## a-InGaO (In:Ga = 2:1), In atom (bonded to 6 O; to 5 O without the defect; 2.58 Å from the defect) at interstitial H (charge +1; as a hydroxyl; nearest metals In at 2.6 Å, In at 2.6 Å, In at 2.8 Å, Ga at 2.8 Å and Ga at 3.0 Å)
DFT-r2SCAN results
remark: such values missed their lab check, which had only other elements; a learned potential made the glass
quadrupole coupling C_Q of ¹¹⁵In: -291 MHz
field-gradient asymmetry η: 0.74

## a-InZnO (In:Zn = 2:1), In atom (bonded to 6 O; 2.78 Å from the defect) at interstitial H (charge +1; as a hydroxyl; nearest metals In at 2.5 Å, In at 2.6 Å, Zn at 2.7 Å, In at 2.8 Å and Zn at 2.9 Å)
DFT-r2SCAN results
remark: such values missed their lab check, which had only other elements; a learned potential made the glass
quadrupole coupling C_Q of ¹¹⁵In: 167 MHz
field-gradient asymmetry η: 0.40

## amorphous In-Zn oxide (In:Zn = 5:1), In atom (bonded to 5 O; 3.92 Å from the defect) at interstitial H (charge -1; as a hydroxyl; nearest metals In at 2.5 Å, In at 2.5 Å, In at 2.6 Å, In at 2.9 Å and In at 2.9 Å)
DFT-r2SCAN results
remark: such values missed their lab check, which had only other elements; a learned potential made the glass; the structure isn't a minimum in HSE06; it may ionize in a larger cell; metals trap two of the electrons, and in HSE06 such forms are almost never as stable as charge +1; includes a lasting rearrangement of the glass
quadrupole coupling C_Q of ¹¹⁵In: 163 MHz
field-gradient asymmetry η: 0.87